| Compound | Symmetry | Method | Result |
|---|---|---|---|
| As2HgO6 | P-31m, #162 | r2SCAN+rVV10, averaged at 300 K | mean hole effective mass mh* 1.03 m₀ |
| Th2AsON | P3m1 | a calculation of effective masses (r2SCAN on HSE06's structure, without spin-orbit coupling) | mean hole effective mass mh* 1.00 m₀; electron DOS mass 0.85 m₀; effective electron mass mn* in the direction of lowest mass 0.91 m₀; heaviest principal electron mass 0.92 m₀; energy separation to the next conduction band at the CBM 1.68 eV; hole density-of-states effective mass 2.26 m₀ |
| Ag2BaGeSe4 | I222, #23 | r2SCAN+rVV10, averaged at 300 K | mean hole effective mass mh* 0.38 m₀ |
| Cd2As3I | C2/c | r2SCAN+rVV10, averaged at 300 K | mean hole effective mass mh* 0.66 m₀ |
| delafossite AgFeO2 | R-3m, #166 | r2SCAN+U, averaged at 300 K | mean hole effective mass mh* 1.76 m₀ |
| CaLiSb | Pnma, #62 | r2SCAN, without spin-orbit coupling, averaged at 300 K | mean hole effective mass mh* 0.31 m₀ |
| SbSeCl | Pnma | r2SCAN, averaged at 300 K | mean hole effective mass mh* 0.99 m₀ |
| GaGe3Te | R-3m | r2SCAN+D4, averaged at 300 K | mean hole effective mass mh* 0.30 m₀ |